r2SCAN+rVV10//rev-vdW-DF2 predicts that the decomposition of SiH$_3$Cl* to SiH$_2$Cl* + H* over Ni/Si-terminated NiSi(111) in the presence of coadsorbed CH$_2$CHCH$_2$ (1.7 nm⁻²) (surface cell area 1.16 nm²) (remark: not checked against measurements) has a reaction energy with each species adsorbed separately of -1.21 eV.
optB88-vdW on rev-vdW-DF2 geometries gives an ordered monolayer of the phosphonic acid C11H23O3P (R-PO(OH)2 → RPO3H* + ½ H2, R = undec-10-enyl) on bare Ag(111) (3.47 molecules per nm², 1 per cell) (remark: this kind of calculation missed its lab check; such changes were mostly too negative; noisy by about 0.05 eV) a WF shift vs. uncoated substrate of -0.35 eV.
r2SCAN+rVV10//rev-vdW-DF2 gives F atom transfer from adsorbed SiHF$_3$ to the Si-terminated Mo$_5$Si$_3$(110) surface, leaving SiHF$_2$* (remark: not checked against measurements) a reaction energy with each species adsorbed separately of -0.87 eV.
r2SCAN+rVV10 predicts that a surface N atom (bonded to 3 Ga, and to F of the adsorbate; 0.1 Å below the adsorbate-free surface's top heavy atom) beside reacted SF6 (split into F3S (on N), F (on N) and 2 × F (on Ga)) on clean (10$\bar{1}$0) surface of GaN (adsorbate coverage of 1.01 per nm²) (remark: other products may be lower) has a smallest bond length d(N–Ga) of 1.94 angstrom, a maximum N–Ga bond length of 2.00 angstrom and a bond length between surface N and adsorbate F of 1.47 angstrom.
G0W0@ωB97X-D3(BJ)//ωB97X-D3(BJ) predicts that gaseous WPhCl5 (name: pentachloro(phenyl)tungsten) (remark: not checked against measurements) has a vertical ionization energy from occupied level 25 (counted from the HOMO, degenerate levels as one) of 25.7 eV and a vertical ionization energy from occupied level 26 (counted from the HOMO, degenerate levels as one) of 26.5 eV.
PBEsol on r2SCAN+rVV10 geometries predicts that rock-salt MgO with 2 Zr for Mg and 2 Mg vacancies per 16 formula units (most favorable arrangement found, cell and ions relaxed, space group C2/m, referred to pseudo-cubic axes a ≤ b ≤ c) (remark: not checked against measurements) has a mean Born dynamical charge of magnesium in the a direction of 2.03 e, an average Born dynamical charge of Mg along b of 2.03 e, a site-averaged BEC of Mg along c of 2.03 e, a mean Born dynamical charge of zirconium in the a direction of 4.77 e, an average Born dynamical charge of Zr along b of 4.49 e and a site-averaged BEC of Zr along c of 4.49 e.
LAK on r2SCAN geometries predicts that a Zn atom (with a share of the trapped electrons; neighbours O at 1.91 and 1.99 Å; nearest metal Ga at 2.35 Å; 4.66 Å from the defect) at interstitial H (charge -1; as a hydroxyl; nearest metals Ga at 2.5 Å, Zn at 2.6 Å, Zn at 2.7 Å, Ga at 2.7 Å and Ga at 3.6 Å) in gallium zinc oxide (amorphous, 1 Ga per 1 Zn) (remark: such values missed their lab check; a learned potential made the glass; metals trap two of the electrons; includes a lasting rearrangement of the glass) has a ⁶⁷Zn NMR quadrupolar coupling parameter C_Q of 40.5 MHz and a η$_Q$ of 0.38.
HSE06 ΔSCF on r2SCAN+rVV10 geometries gives a Hf atom (bonded to 4 N, and to O and N of the surface) of intact adsorbed Hf(NMe2)4 on aminated monoclinic HfO$_2$(001) (bridging NH$_2$: 3.8 nm⁻², bridging OH: 3.8 nm⁻²) (adsorbate coverage of 0.95 per nm²) (remark: its lab check passed, but had no case like this; the surface is metastable, as it has a lower form; at best metastable, as a reacted form is lower; less sure for a transition metal in a compound) a ΔE$_B$(Hf 4f7/2) relative to the substrate line of -0.87 eV.
HSE06 predicts that a sulfur dopant on an oxygen site in wurtzite zinc(II) oxide (ground-state configuration in each charge state) (remark: not checked against measurements) has a relaxation volume ΔV$_{rel}$ of the 0 charge state of 12.3 Å^3, a biaxial strain coefficient of the formation energy, (001) plane, tensile strain positive, charge state q = 0 of -111 meV/% and a dE_f/dε (uniaxial stress ∥ [100], tensile ε > 0, q = 0) of -31 meV/%.
HSE06 gives C_O near the a-SiO$_2$/a-InGaZnO$_4$ interface (at a depth of 2.5 Å in amorphous InGaZnO$_4$ from interface 2) (remark: one site in one model; one charge is only metastable; the glass itself may hold the carrier; includes a wider rearrangement of the stack; an unsure charge correction; this method missed its lab check) a trap energy E$_T$ − E$_V$ for the +6/+5 transition, with respect to the a-InGaZnO$_4$ valence band of 3.58 eV.
r2SCAN gives the recoil ejection of Ge from the surface of fluorinated rutile GeO2(110), with 5.6 terminal F and 5.6 bridging F per nm² (Ge launched straight out along the surface normal, 4×Ge-O + 2×Ge-F bonds, 1.96 Å under the highest atom, A = 1.07 nm², T = 0 K) a pre-kick mean Ge-O bond length to the surface of 1.86 angstrom, a pre-kick mean Ge-F bond length to the surface of 1.92 angstrom, an initial Bader charge of the Ge recoil atom of 2.46 e, an average Bader charge on the bonded F neighbours prior to recoil of -0.66 e and an average Bader charge on the bonded O neighbours prior to recoil of -1.20 e.
ωB97M-V//r2SCAN+rVV10 gives the reaction Zr* + F* + Si(CH3)3(OCH3)(g) → Zr(OCH3)* + SiF(CH3)3(g) at a top Zr atom (originally bonded to 6 F) on ZrF$_4$ in the amorphous phase (1.39 nm² surface cell) (remark: not checked against measurements; one site of one small amorphous model) a reaction energy ΔE for taking up the ligand of -0.50 eV.
r2SCAN with semicore states gives an O atom (bonded to 2 In and 2 Zn at 1.92 to 2.20 Å) in amorphous In-Ga-Zn-O (In:Ga:Zn = 5:1:3) (melt-quench model no. 5, without defects) (remark: such values missed their lab check; a learned potential made the glass) a C_Q(¹⁷O) of 2.13 MHz.
r2SCAN predicts that Sc solute atom at a CSL interface of Cu(111) and Ru(0001) (0.72 nm² of interface per solute atom, supercell with 13:12 surface cells, rotation angle 16.1°, in-plane strains in Ru of -2.7% and -2.7%) (remark: not checked against measurements; an idealized interface, with no sites tried inside the Ru; the conductor would break within itself first) has a solute segregation energy from a bulk Cu substitutional site to the Ru fracture surface (negative = favourable) of -1.07 eV.
ωB97X-D3(BJ) gives gaseous ZrCl3(hmds)⁺ (doublet, cation of: (bis(trimethylsilyl)amido)trichlorozirconium) a central atom–ligand distance d(Zr–Cl) of 2.300 angstrom, a distance between the zirconium and nitrogen atoms of 2.155 angstrom, a smallest chlorine–zirconium–chlorine angle of 107 °, a largest Cl–Zr–Cl bond angle of 117 °, a smallest chlorine–zirconium–nitrogen angle of 106 ° and a largest Cl–Zr–N bond angle of 111 °.
PBEsol ΔSCF on r2SCAN geometries predicts that Ga on Ti's site next to Mg on Ti's site in rutile TiO2 (space group P42/mnm) (charge -3, atom: Mg with 6 O at 2.02 to 2.05 Å, part of the defect) (remark: such values missed their lab check, which had only other elements; the frozen core may make Mg's shifts 10 to 20% too large) has a Mg 2p BE shift referenced to the magnesium-on-titanium defect with charge -2 of -0.09 eV.
r2SCAN gives one additional O atom incorporated in an amorphous Mo$_{36}$Si$_{18}$N$_{46}$ matrix (results from individual cells averaged) (remark: not checked against measurements; a most stable site has a host atom moved to another place, and a lower one may have been missed; a learned potential made the glass) a zero-point correction to the solution energy at the most stable site (from triplet O2 gas) of 0.05 eV.
r2SCAN+rVV10 predicts that a bilayer of SnSSe (Se-Sn-S from the bottom) on GaSe with its upper layer shifted 7/12 of the cell's long diagonal from AbbA AbC stacking (stacking letters from the bottom up, uppercase anions and lowercase cations, common strained lattice, AbbA BcA at a shift of 1/3) (remark: not checked against measurements) has an energy measured from the AbbA BcA stacking sequence of 11.18 meV per unit cell, a distance from the top atomic plane of the lower layer to the bottom atomic plane of the upper layer of 3.329 angstrom and a potential step (top vacuum minus bottom vacuum) of -320.0 mV.
PBEsol on r2SCAN geometries gives vacancy-mediated germanium diffusion in NbC (niobium(IV) carbide) (space group Fm$\bar{3}$m, #225) (substitutional on the Nb site, paired with V_Nb) (remark: not checked against measurements; the ideal crystal is unstable in this method) an E$_b$(solute–vacancy), with E$_b$ > 0 for attraction of -0.06 eV.
HSE06-D3(BJ) on r2SCAN+rVV10 geometries gives one N atom on free-standing monolayer h-BN with a six-atom pore (one ring) whose 6 edge atoms are each terminated by one H (at the saddle point for passage through the sheet) (remark: changing places with one of the sheet's atoms may be far easier) a net magnetic moment of 3 μ_B and a calculated E$_{gap}$(Γ) for a sheet supercell of 72 atoms of 3.19 eV.
HSE06 predicts that B on P's site in zinc-blende AlP (space group F-43m) (remark: a charge may not be stable) has a (0/+) defect level above the top of the valence band of 0.11 eV and a (0/+) defect level below the bottom of the conduction band of 2.18 eV.
LDA gives (Nd, F) co-doped anatase TiO$_2$ (1 Nd_Ti + 1 F_O in 16 f.u.) (most stable of the configurations tested, unstressed, P1 space group, axes in the ideal anatase setting with a ≤ b) (remark: the same calculation in PBEsol on the r2SCAN+rVV10 structure missed its lab check) a clamped-ion permittivity ε$_∞$,a of 6.31, an electronic dielectric constant ε$_∞$ along b of 6.57 and a high-frequency relative permittivity parallel to the c axis of 5.97.
HSE06 gives La on Zr's site next to W on Hf's site in HfZrO4 (space group Pc) (polar orthorhombic phase, Hf and Zr in alternate (001) planes, charge -2, spin 3/2, about C1 symmetry) a total spin population on the Hf atoms of 0.05 electrons, a total spin population on the La atoms of 0.01 electrons, a total spin population on the O atoms of 0.66 electrons, a total spin population on the W atoms of 2.15 electrons and a total spin population on the Zr atoms of 0.13 electrons.
PBEsol on HSE06 geometries predicts that a Si dangling bond (backed by three N) (charge 0; spin moment 1 μB; 5.1 Å into the amorphous Si3N4 from the interface at the N face (000-1) of GaN; nearest its centre are Si at 0.0 Å, N at 1.7 Å and N at 1.7 Å) in a stack of Si$_3$N$_4$/GaN structure with polar interfaces (remark: atoms' shifts narrowly missed their lab check; one small model of the interface) has a change in initial-state Si 2p binding energy caused by the defect at one atom 3.6 Å from its centre of -0.01 eV.